- gas-phase reaction Hf(MeCp)2(CH3)2 + Si(OH)(NH2)3 → Hf(OSi(NH2)3)(MeCp)2(CH3) + CH4, second reactant: a molecular model of a silanol on nitride; surface modeled: silicon nitride: transition-state theory with Eckart tunneling on ωB97M-V//ωB97X-D3(BJ) (remark: not checked against measurements) log10(k∞/cm³ molecule⁻¹ s⁻¹) at 100 °C -19.1, log10(k∞/cm³ molecule⁻¹ s⁻¹) at 200 °C -18.9, log10(k∞/cm³ molecule⁻¹ s⁻¹) at 300 °C -18.7, log10(k∞/cm³ molecule⁻¹ s⁻¹) at 400 °C -18.6
- homogeneous gas-phase protolytic reaction between Si(CH₃)₂(OH)₂ and H₂O producing Si(CH₃)(OH)₃ and CH₄: transition-state theory with Eckart tunneling on PW6B95-D3(BJ)//ωB97X-D3(BJ) (remark: the same calculation in ωB97M-V missed its lab check on rates) log10(k∞/cm³ molecule⁻¹ s⁻¹) at 100 °C -37.6, log10(k∞/cm³ molecule⁻¹ s⁻¹) at 200 °C -32.8, log10(k∞/cm³ molecule⁻¹ s⁻¹) at 300 °C -29.7, log10(k∞/cm³ molecule⁻¹ s⁻¹) at 400 °C -27.4
- gas-phase protolysis Pt(MeCp)(CH3)I2 + HI → Pt(MeCp)I3 + CH4: transition-state theory with Eckart tunneling on r2SCAN-D4//ωB97X-D3(BJ) (remark: the same calculation in ωB97M-V missed its lab check on rates) log10(k∞/cm³ molecule⁻¹ s⁻¹) at 100 °C -30.9, log10(k∞/cm³ molecule⁻¹ s⁻¹) at 200 °C -27.3, log10(k∞/cm³ molecule⁻¹ s⁻¹) at 300 °C -25.0, log10(k∞/cm³ molecule⁻¹ s⁻¹) at 400 °C -23.3
- the gas-phase ligand exchange GaH2F + SiH4 → GaH3 + SiH3F: transition-state theory with Eckart tunneling on PBE0-D3(BJ)//ωB97X-D3(BJ) (remark: not checked against measurements) log10(k∞/cm³ molecule⁻¹ s⁻¹) at 100 °C -15.7, log10(k∞/cm³ molecule⁻¹ s⁻¹) at 200 °C -15.1, log10(k∞/cm³ molecule⁻¹ s⁻¹) at 300 °C -14.6, log10(k∞/cm³ molecule⁻¹ s⁻¹) at 400 °C -14.3
- gas-phase oxidative addition WCp2 + SiH4 → WH(SiH3)Cp2: transition-state theory with Eckart tunneling on PBE0-D3(BJ)//ωB97X-D3(BJ) (remark: the same calculation in ωB97M-V missed its lab check on rates; spin-contaminated; needs a change of spin, so may be far slower; another path, which needs no crossing of spins, may set the rate; may be far slower at low pressure; strong spin-orbit coupling is left out) base-10 logarithm of the bimolecular rate constant in cm³ molecule⁻¹ s⁻¹ for the singlet path at 100 °C in the high-pressure limit -16.3, base-10 logarithm of the bimolecular rate constant in cm³ molecule⁻¹ s⁻¹ for the singlet path at 200 °C in the high-pressure limit -15.5, base-10 logarithm of the bimolecular rate constant in cm³ molecule⁻¹ s⁻¹ for the singlet path at 300 °C in the high-pressure limit -14.9, base-10 logarithm of the bimolecular rate constant in cm³ molecule⁻¹ s⁻¹ for the singlet path at 400 °C in the high-pressure limit -14.5
- gas-phase ligand exchange Hf(N(CH3)2)3Cp + SiH2Cl2 → Hf(N(CH3)2)2CpCl + SiH2ClN(CH3)2: transition-state theory with Eckart tunneling on PBE0-D3(BJ)//ωB97X-D3(BJ) (remark: not checked against measurements; overstated, as the saddle lies below the reactants) log10(k∞/cm³ molecule⁻¹ s⁻¹) at 100 °C -18.5, log10(k∞/cm³ molecule⁻¹ s⁻¹) at 200 °C -18.3, log10(k∞/cm³ molecule⁻¹ s⁻¹) at 300 °C -18.1, log10(k∞/cm³ molecule⁻¹ s⁻¹) at 400 °C -18.0
- homogeneous gas-phase protolytic reaction between CrO₂Cl₂ and CH₃OH producing CrO₂(CH₃O)Cl and HCl: transition-state theory with Eckart tunneling on r2SCAN-D4//ωB97X-D3(BJ) (remark: the same calculation in ωB97M-V missed its lab check on rates) log10(k∞/cm³ molecule⁻¹ s⁻¹) at 100 °C -20.2, log10(k∞/cm³ molecule⁻¹ s⁻¹) at 200 °C -18.9, log10(k∞/cm³ molecule⁻¹ s⁻¹) at 300 °C -18.1, log10(k∞/cm³ molecule⁻¹ s⁻¹) at 400 °C -17.4
- homogeneous gas-phase protolytic reaction between SiCl₃NH₂ and NH₃ producing SiCl₂(NH₂)₂ and HCl: transition-state theory with Eckart tunneling on ωB97M-V//ωB97X-D3(BJ) (remark: this method missed its lab check on rates) log10(k∞/cm³ molecule⁻¹ s⁻¹) at 100 °C -19.3, log10(k∞/cm³ molecule⁻¹ s⁻¹) at 200 °C -18.2, log10(k∞/cm³ molecule⁻¹ s⁻¹) at 300 °C -17.5, log10(k∞/cm³ molecule⁻¹ s⁻¹) at 400 °C -17.0
- gas-phase reaction (C5H5)Ta(CO)4 + HBr → TaBr(CO)₄ + C5H6: transition-state theory with Eckart tunneling on r2SCAN-D4//ωB97X-D3(BJ) (remark: the same calculation in ωB97M-V missed its lab check on rates) log10(k∞/cm³ molecule⁻¹ s⁻¹) at 100 °C -31.7, log10(k∞/cm³ molecule⁻¹ s⁻¹) at 200 °C -27.9, log10(k∞/cm³ molecule⁻¹ s⁻¹) at 300 °C -25.4, log10(k∞/cm³ molecule⁻¹ s⁻¹) at 400 °C -23.7
- exchange reaction SnH₃Cl(g) + AlH₃(g) → SnH₄(g) + AlH₂Cl(g): transition-state theory with Eckart tunneling on PW6B95-D3(BJ)//ωB97X-D3(BJ) (remark: not checked against measurements; overstated, as the saddle lies below the reactants) log10(k∞/cm³ molecule⁻¹ s⁻¹) at 100 °C -9.4, log10(k∞/cm³ molecule⁻¹ s⁻¹) at 200 °C -9.3, log10(k∞/cm³ molecule⁻¹ s⁻¹) at 300 °C -9.4, log10(k∞/cm³ molecule⁻¹ s⁻¹) at 400 °C -9.6
- exchange reaction TiBr₄(g) + In(CH₃)₃(g) → Ti(CH₃)Br₃(g) + In(CH₃)₂Br(g): transition-state theory with Eckart tunneling on ωB97M-V//ωB97X-D3(BJ) (remark: not checked against measurements; part of the path wasn't followed, so the barrier may be higher) log10(k∞/cm³ molecule⁻¹ s⁻¹) at 100 °C -16.8, log10(k∞/cm³ molecule⁻¹ s⁻¹) at 200 °C -16.5, log10(k∞/cm³ molecule⁻¹ s⁻¹) at 300 °C -16.2, log10(k∞/cm³ molecule⁻¹ s⁻¹) at 400 °C -16.0
- the gas-phase abstraction SiHCl3 + O → SiCl3 + OH: transition-state theory with Eckart tunneling on PBE0-D3(BJ)//ωB97X-D3(BJ) log10(k∞/cm³ molecule⁻¹ s⁻¹) at 100 °C -10.5, log10(k∞/cm³ molecule⁻¹ s⁻¹) at 200 °C -10.8, log10(k∞/cm³ molecule⁻¹ s⁻¹) at 300 °C -10.9, log10(k∞/cm³ molecule⁻¹ s⁻¹) at 400 °C -11.0
- the gas-phase oxidative addition RuCl2(CO)2 + N2H4 → Ru(NH2)2Cl2(CO)2: transition-state theory with Eckart tunneling on PBE0-D3(BJ)//ωB97X-D3(BJ) (remark: the same calculation in ωB97M-V missed its lab check on rates; spin-contaminated; may be far slower at low pressure; the pair may be trapped as a complex) log10(k∞/cm³ molecule⁻¹ s⁻¹) at 100 °C -20.5, log10(k∞/cm³ molecule⁻¹ s⁻¹) at 200 °C -19.2, log10(k∞/cm³ molecule⁻¹ s⁻¹) at 300 °C -18.3, log10(k∞/cm³ molecule⁻¹ s⁻¹) at 400 °C -17.6
- insertion GeCl₄(g) + SiHCl(g) → GeCl₃SiHCl₂(g): transition-state theory with Eckart tunneling on PW6B95-D3(BJ)//ωB97X-D3(BJ) (remark: the same calculation in ωB97M-V missed its lab check on rates; may be far slower at low pressure) log10(k∞/cm³ molecule⁻¹ s⁻¹) at 100 °C -13.5, log10(k∞/cm³ molecule⁻¹ s⁻¹) at 200 °C -13.7, log10(k∞/cm³ molecule⁻¹ s⁻¹) at 300 °C -13.7, log10(k∞/cm³ molecule⁻¹ s⁻¹) at 400 °C -13.7
- the gas-phase ligand exchange Al(CH3)2Cl + SiH(CH3)3 → AlH(CH3)Cl + Si(CH3)4: transition-state theory with Eckart tunneling on PW6B95-D3(BJ)//ωB97X-D3(BJ) (remark: not checked against measurements) log10(k∞/cm³ molecule⁻¹ s⁻¹) at 100 °C -28.2, log10(k∞/cm³ molecule⁻¹ s⁻¹) at 200 °C -25.5, log10(k∞/cm³ molecule⁻¹ s⁻¹) at 300 °C -23.7, log10(k∞/cm³ molecule⁻¹ s⁻¹) at 400 °C -22.5
- vapor-phase conversion of Ti(CH₃)Cl₃ to Ti((CH₃)₃CNH)Cl₃ by protonolysis with (CH₃)₃CNH₂ (byproduct CH₄): transition-state theory with Eckart tunneling on r2SCAN-D4//ωB97X-D3(BJ) (remark: the same calculation in ωB97M-V missed its lab check on rates) log10(k∞/cm³ molecule⁻¹ s⁻¹) at 100 °C -22.0, log10(k∞/cm³ molecule⁻¹ s⁻¹) at 200 °C -20.9, log10(k∞/cm³ molecule⁻¹ s⁻¹) at 300 °C -20.0, log10(k∞/cm³ molecule⁻¹ s⁻¹) at 400 °C -19.4
- exchange reaction SiH₂I₂(g) + Al(C₂H₅)₃(g) → SiH₂ICH₂CH₃(g) + Al(C₂H₅)₂I(g): transition-state theory with Eckart tunneling on r2SCAN-D4//ωB97X-D3(BJ) (remark: not checked against measurements) log10(k∞/cm³ molecule⁻¹ s⁻¹) at 100 °C -23.4, log10(k∞/cm³ molecule⁻¹ s⁻¹) at 200 °C -21.9, log10(k∞/cm³ molecule⁻¹ s⁻¹) at 300 °C -20.9, log10(k∞/cm³ molecule⁻¹ s⁻¹) at 400 °C -20.1
- InF₃ + Si₂Cl₆ → In(SiCl₃)F₂ + SiCl₃F (silylation, gas phase): transition-state theory with Eckart tunneling on PBE0-D3(BJ)//ωB97X-D3(BJ) (remark: not checked against measurements) log10(k∞/cm³ molecule⁻¹ s⁻¹) at 100 °C -17.1, log10(k∞/cm³ molecule⁻¹ s⁻¹) at 200 °C -16.6, log10(k∞/cm³ molecule⁻¹ s⁻¹) at 300 °C -16.2, log10(k∞/cm³ molecule⁻¹ s⁻¹) at 400 °C -16.0
- gas-phase abstraction Co(acac)2 + Cl → Co(CH₃C(O)CHC(CH₂)O)(acac) + HCl, acac: acetylacetonate: transition-state theory with Eckart tunneling on r2SCAN-D4//ωB97X-D3(BJ) (remark: not checked against measurements) log10(k∞/cm³ molecule⁻¹ s⁻¹) at 100 °C -9.4, log10(k∞/cm³ molecule⁻¹ s⁻¹) at 200 °C -9.4, log10(k∞/cm³ molecule⁻¹ s⁻¹) at 300 °C -9.3, log10(k∞/cm³ molecule⁻¹ s⁻¹) at 400 °C -9.3
- oxidative addition Pt(CH₃)₂(CO)₂(g) + CH₃CH₂I(g) → Pt(C₂H₅)(CH₃)₂I(CO)₂(g): transition-state theory with Eckart tunneling on ωB97M-V//ωB97X-D3(BJ) (remark: this method missed its lab check on rates; may be far slower at low pressure; backside and radical paths weren't searched) log10(k∞/cm³ molecule⁻¹ s⁻¹) at 100 °C -43.7, log10(k∞/cm³ molecule⁻¹ s⁻¹) at 200 °C -37.7, log10(k∞/cm³ molecule⁻¹ s⁻¹) at 300 °C -33.7, log10(k∞/cm³ molecule⁻¹ s⁻¹) at 400 °C -30.9
- oxidative addition Mo(C₆H₆)(CO)₂(g) + HCl(g) → MoH(C₆H₆)Cl(CO)₂(g): transition-state theory with Eckart tunneling on PBE0-D3(BJ)//ωB97X-D3(BJ) (remark: the same calculation in ωB97M-V missed its lab check on rates; in ωB97M-V at 300 °C it's limited by collisions, so only an upper bound; part of the path wasn't followed, so the barrier may be higher; overstated, as the saddle lies below the reactants; may be far slower at low pressure) log10(k∞/cm³ molecule⁻¹ s⁻¹) at 100 °C -9.4, log10(k∞/cm³ molecule⁻¹ s⁻¹) at 200 °C -9.4, log10(k∞/cm³ molecule⁻¹ s⁻¹) at 300 °C -9.3, log10(k∞/cm³ molecule⁻¹ s⁻¹) at 400 °C -9.3
- homogeneous gas reaction Zn(CH₃)₂ + O → Zn(CH₂)(CH₃) + OH (abstraction by O): transition-state theory with Eckart tunneling on PW6B95-D3(BJ)//ωB97X-D3(BJ) (remark: in ωB97M-V at 300 °C it's limited by collisions, so only an upper bound; overstated, as the saddle lies below the reactants; the pair may be trapped as a complex) log10(k∞/cm³ molecule⁻¹ s⁻¹) at 100 °C -9.2, log10(k∞/cm³ molecule⁻¹ s⁻¹) at 200 °C -9.2, log10(k∞/cm³ molecule⁻¹ s⁻¹) at 300 °C -9.1, log10(k∞/cm³ molecule⁻¹ s⁻¹) at 400 °C -9.1
- homogeneous gas-phase protolytic reaction between SiH₂I₂ and H₂O₂ producing SiH₂IOOH and HI: transition-state theory with Eckart tunneling on PBE0-D3(BJ)//ωB97X-D3(BJ) (remark: the same calculation in ωB97M-V missed its lab check on rates; part of the path wasn't followed, so the barrier may be higher) log10(k∞/cm³ molecule⁻¹ s⁻¹) at 100 °C -21.5, log10(k∞/cm³ molecule⁻¹ s⁻¹) at 200 °C -19.9, log10(k∞/cm³ molecule⁻¹ s⁻¹) at 300 °C -18.9, log10(k∞/cm³ molecule⁻¹ s⁻¹) at 400 °C -18.1
- exchange reaction GeH₃CH₂CH₃(g) + Zn(C₂H₅)₂(g) → GeH₂(CH₂CH₃)₂(g) + ZnH(C₂H₅)(g): transition-state theory with Eckart tunneling on ωB97M-V//ωB97X-D3(BJ) (remark: not checked against measurements) log10(k∞/cm³ molecule⁻¹ s⁻¹) at 100 °C -35.6, log10(k∞/cm³ molecule⁻¹ s⁻¹) at 200 °C -31.5, log10(k∞/cm³ molecule⁻¹ s⁻¹) at 300 °C -28.7, log10(k∞/cm³ molecule⁻¹ s⁻¹) at 400 °C -26.8
- oxidative addition IrH(CO)₃(g) + CH₃CH₂I(g) → IrH(C₂H₅)I(CO)₃(g): transition-state theory with Eckart tunneling on CCSD(T)//ωB97X-D3(BJ) (remark: the same calculation in ωB97M-V missed its lab check on rates; may be far slower at low pressure; backside and radical paths weren't searched; its basis overbinds saddles with such heavy atoms, so the barrier is probably too low) log10(k∞/cm³ molecule⁻¹ s⁻¹) at 100 °C -29.7, log10(k∞/cm³ molecule⁻¹ s⁻¹) at 200 °C -26.7, log10(k∞/cm³ molecule⁻¹ s⁻¹) at 300 °C -24.7, log10(k∞/cm³ molecule⁻¹ s⁻¹) at 400 °C -23.3
- protolysis of CpIn by PH₃ in the gas phase, giving In(PH₂) and cyclopentadiene: transition-state theory with Eckart tunneling on ωB97M-V//ωB97X-D3(BJ) (remark: this method missed its lab check on rates) log10(k∞/cm³ molecule⁻¹ s⁻¹) at 100 °C -32.8, log10(k∞/cm³ molecule⁻¹ s⁻¹) at 200 °C -28.7, log10(k∞/cm³ molecule⁻¹ s⁻¹) at 300 °C -25.9, log10(k∞/cm³ molecule⁻¹ s⁻¹) at 400 °C -23.9
- gas-phase protolysis Pt(CH3)3Cp + HBr → Pt(CH3)2CpBr + CH4: transition-state theory with Eckart tunneling on r2SCAN-D4//ωB97X-D3(BJ) (remark: the same calculation in ωB97M-V missed its lab check on rates) log10(k∞/cm³ molecule⁻¹ s⁻¹) at 100 °C -27.0, log10(k∞/cm³ molecule⁻¹ s⁻¹) at 200 °C -24.2, log10(k∞/cm³ molecule⁻¹ s⁻¹) at 300 °C -22.4, log10(k∞/cm³ molecule⁻¹ s⁻¹) at 400 °C -21.1
- homogeneous gas-phase protolytic reaction between MoH₂(O)Cl₂ and H₂ producing MoH₃(O)Cl and HCl: transition-state theory with Eckart tunneling on r2SCAN-D4//ωB97X-D3(BJ) (ωB97X-V for some structures) (remark: the same calculation in ωB97M-V missed its lab check on rates) log10(k∞/cm³ molecule⁻¹ s⁻¹) at 100 °C -28.8, log10(k∞/cm³ molecule⁻¹ s⁻¹) at 200 °C -25.3, log10(k∞/cm³ molecule⁻¹ s⁻¹) at 300 °C -23.0, log10(k∞/cm³ molecule⁻¹ s⁻¹) at 400 °C -21.4
- gas-phase oxidative addition Cu(acac) + N2H4 → Cu(acac)(NH2)2, acac: acetylacetonate: transition-state theory with Eckart tunneling on PW6B95-D3(BJ)//ωB97X-D3(BJ) (remark: the same calculation in ωB97M-V missed its lab check on rates; spin-contaminated; may be far slower at low pressure; the pair may be trapped as a complex) log10(k∞/cm³ molecule⁻¹ s⁻¹) at 100 °C -19.7, log10(k∞/cm³ molecule⁻¹ s⁻¹) at 200 °C -18.5, log10(k∞/cm³ molecule⁻¹ s⁻¹) at 300 °C -17.7, log10(k∞/cm³ molecule⁻¹ s⁻¹) at 400 °C -17.1
- gas-phase protolysis Ir(acac)(cod) + (CH3)2NNH2 → Ir(CH3N(CH3)NH)(cod) + Hacac, Hacac: acetylacetone (enol), acac: acetylacetonate, cod: 1,5-cyclooctadiene: transition-state theory with Eckart tunneling on ωB97M-V//ωB97X-D3(BJ) (remark: this method missed its lab check on rates) log10(k∞/cm³ molecule⁻¹ s⁻¹) at 100 °C -25.9, log10(k∞/cm³ molecule⁻¹ s⁻¹) at 200 °C -23.8, log10(k∞/cm³ molecule⁻¹ s⁻¹) at 300 °C -22.4, log10(k∞/cm³ molecule⁻¹ s⁻¹) at 400 °C -21.4
- the gas-phase protolysis TaBr2Cl3 + HCl → TaBrCl4 + HBr: transition-state theory with Eckart tunneling on PBE0-D3(BJ)//ωB97X-D3(BJ) (remark: the same calculation in ωB97M-V missed its lab check on rates) log10(k∞/cm³ molecule⁻¹ s⁻¹) at 100 °C -14.8, log10(k∞/cm³ molecule⁻¹ s⁻¹) at 200 °C -14.5, log10(k∞/cm³ molecule⁻¹ s⁻¹) at 300 °C -14.3, log10(k∞/cm³ molecule⁻¹ s⁻¹) at 400 °C -14.1
- homogeneous gas-phase protolytic reaction between ReF₆ and HCl producing ReClF₅ and HF: transition-state theory with Eckart tunneling on PW6B95-D3(BJ)//ωB97X-D3(BJ) (remark: the same calculation in ωB97M-V missed its lab check on rates; strong spin-orbit coupling is left out) log10(k∞/cm³ molecule⁻¹ s⁻¹) at 100 °C -26.7, log10(k∞/cm³ molecule⁻¹ s⁻¹) at 200 °C -23.8, log10(k∞/cm³ molecule⁻¹ s⁻¹) at 300 °C -22.0, log10(k∞/cm³ molecule⁻¹ s⁻¹) at 400 °C -20.6